Computed values

Task: estimate the revPBE result for orthorhombic WMoMnB2 (space group Cmmm).
Answer: net magnetic moment μ 0.43 Bohr magnetons per atom

Task: estimate the GGA-PBEsol result for tetragonal CoGaSn (space group I4mm).
Answer: net magnetic moment μ 0.14 Bohr magnetons per atom

Task: estimate the GGA-PBE result for orthorhombic Lu5Fe2C7 (space group Cmmm).
Answer: net magnetic moment μ 0.00 Bohr magnetons per atom

Task: estimate the optB86b-vdW result for trigonal VPt3Se8 (space group P-3m1) (-1% uniaxial strain parallel to [1-100]).
Answer: net magnetic moment μ 0.13 Bohr magnetons per atom

Task: estimate the GGA-PBEsol result for rhombohedral Ca3Mg3Gd2 (space group R-3m) (under biaxial strain of +2.4% in the (0001) plane).
Answer: net magnetic moment μ 1.97 Bohr magnetons per atom

Task: estimate the GGA-PBE result for cubic ScNiBi (space group F-43m) (in the unit cell of YNiBi).
Answer: net magnetic moment μ 0.00 Bohr magnetons per atom

When unstrained Fe4N (γ', Pm-3m) is measured, the saturation moment per atom is 1.8 μB (0 K).
Q: What does revPBE give for cubic tetrairon nitride (space group Pm-3m) (+1% uniaxial strain parallel to [001])?
A: The net magnetic moment μ is 1.79 Bohr magnetons per atom.

Q: What does PBE+D3(BJ) give for Mo3ReS7Se (space group P3m1) (+2% biaxial strain in the (0001) plane, other dimensions held)?
A: The net magnetic moment μ is 0.04 Bohr magnetons per atom.

Q: What does HSE03 give for Ba2RuNbO6 (space group P4/mmm) (+3% uniaxial strain along [110])?
A: The net magnetic moment μ is 0.11 Bohr magnetons per atom.

Task: estimate the rev-vdW-DF2 result for trigonal GeReSe4 (space group P3m1) (at 0.5 gigapascals).
Answer: net magnetic moment μ 0.12 Bohr magnetons per atom

Task: estimate the LDA result for cubic Laves phase LuCo2 (space group Fd-3m).
Answer: net magnetic moment μ 0.56 Bohr magnetons per atom

Q: What does GGA-PBEsol give for MnTiO3 (space group R3c) (-2.25% biaxial strain in the (0001) plane)?
A: The net magnetic moment μ is 0.00 Bohr magnetons per atom.

Experiment gives BiFeO3 (perovskite) a saturation moment per atom of 0.01 μB (in a saturating field, 5 K, weak ferromagnetism of canted antiferromagnet, epitaxial film, SQUID magnetometry).
Q: What does WC give for rhombohedral bismuth ferrite (space group R3c) (under biaxial strain of +1% in the (0001) plane) (remark: not the ground state)?
A: The net magnetic moment μ is 0.64 Bohr magnetons per atom.

Q: What does HSE06 give for Ba2BiVO6 (space group Pm)?
A: The net magnetic moment μ is 0.08 Bohr magnetons per atom.

Task: estimate the LDA result for TaMoCo6 (space group P4/mmm) (+4.5% biaxial strain in the (001) plane).
Answer: net magnetic moment μ 0.22 Bohr magnetons per atom

Q: What does GGA-PBEsol give for orthorhombic MgMnSeTe (space group Pmm2) (remark: not the ground state)?
A: The net magnetic moment μ is 1.25 Bohr magnetons per atom.

Q: What does r²SCAN give for monoclinic Cs3LiCrO4 (space group C2/c)?
A: The net magnetic moment μ is 0.22 Bohr magnetons per atom.

Q: What does GGA-PBE give for Co5PdNi (space group Cm) (+2% biaxial strain in the (001) plane, other dimensions held)?
A: The net magnetic moment μ is 1.37 Bohr magnetons per atom.

Q: What does LDA+U give for O3-potassium chromium disulfide (ferromagnetic)?
A: The net magnetic moment μ is 0.75 Bohr magnetons per atom.

Task: estimate the vdW-DF-C09 result for MnAsTe3 (space group C2/m).
Answer: net magnetic moment μ 0.00 Bohr magnetons per atom

Q: What does PBE+U give for orthorhombic Eu3Pd4As4 (space group Pmmm)?
A: The net magnetic moment μ is 1.91 Bohr magnetons per atom.

Task: estimate the SCAN result for Sr2CuSbO6 (space group Fm-3m).
Answer: net magnetic moment μ 0.20 Bohr magnetons per atom

Task: estimate the GGA-PBE result for hexagonal Fe2Rh3B2C2 (space group P6_3/mmc).
Answer: net magnetic moment μ 0.00 Bohr magnetons per atom

Q: What does GGA-PBEsol give for NbVO4 (space group Cmmm) (+2.25% biaxial strain in the (001) plane, other dimensions held) (remark: not the ground state)?
A: The net magnetic moment μ is 0.00 Bohr magnetons per atom.